{"compound": "second intermediate in the aqueous cleavage of the Si-H bond of Si(OH)F2-H by OH⁻", "system": "3 further explicit waters, etchant at 1 mol/L, associative path; at this point: with the bond broken and a new group on the center", "method": "B3LYP-D4/C-PCM", "Si-H bond distance (bond to the leaving group) [Å]": 4.215}
{"compound": "intermediate in the aqueous oxidation of the Si-H bond of Si(OSiH3)3-H (a cluster model of silicon's native oxide) by H2O2 with F⁻", "system": "3 further explicit waters, etchant at 1 mol/L, its parts already together, multistep oxidation; at this point: adduct", "method": "B3LYP-D4/C-PCM", "Si-H bond distance (bond to the leaving group) [Å]": 1.483}
{"compound": "transition state for the gas-phase protolysis reaction SiH₄ + HI → SiH₃I + H₂", "system": "reaction path with spin multiplicity 1", "method": "ωB97X-D3(BJ)", "r(Si–H) for the bond being broken [Å]": 1.72, "Mayer bond index of the breaking Si···H bond": 0.37, "r(H–I) for the bond being broken [Å]": 2.13, "Mayer bond index of the breaking H···I bond": 0.24, "distance between the Si and I atoms of the bond being made [Å]": 2.90, "BO_Mayer(Si–I) of the forming bond": 0.55}
{"compound": "product complex for the gas-phase ligand-exchange reaction SiH₂Cl₂ + Al(CH₃)₃ → SiHCl₂CH₃ + AlH(CH₃)₂", "system": "singlet state", "method": "ωB97X-D3(BJ)", "Si-H internuclear distance for the bond broken in going from reactants to products [Å]": 2.82, "Si-H Mayer bond order (bond broken by the reaction)": 0.06, "Al-C internuclear distance for the bond broken in going from reactants to products [Å]": 3.79, "Al-C Mayer bond order (bond broken by the reaction)": 0.00, "Si–C distance (bond formed in the reaction) [Å]": 1.84, "Si-C MBO (bond formed on reaction)": 1.17}